Simulation summary

[r2SCAN] VSiP (space group C2/m, monoclinic): density = 4.31 g/cm³, energy above competing phases = 231 meV/atom, cohesive energy = 4.62 eV/atom, states at Fermi level = 0.32 per eV per atom
[r2SCAN] NaCaMn2O5 (space group Pmc21): volume = 11.2 Å³/atom
[r2SCAN] VClF₂ (space group I4₁/amd, tetragonal): largest atomic moment = 1.51 μB, magnetisation = 0.30 T, lead of parallel spins over the best other order = 13 meV per magnetic atom
[PBE] CdCrF₆ (space group R3̄, rhombohedral): density = 3.89 g/cm³, energy above competing phases = -42 meV/atom, cohesive energy = 3.85 eV/atom
[r2SCAN] Mn₄Ni₄PtCd (space group R3̄m, rhombohedral): energy of formation = -0.28 eV/atom
[HSE06+D3] AgHgI (space group F-43m): calculated band gap = 0.41 eV
[HSE06] KF₃ (space group R3̄m, rhombohedral): net moment = 0.00 μB/atom
[r2SCAN] Ti₃NiBe₃Al₂ (space group P6̄2m, hexagonal): density = 3.97 g/cm³, energy above competing phases = 120 meV/atom, cohesive energy = 4.43 eV/atom, states at Fermi level = 0.46 per eV per atom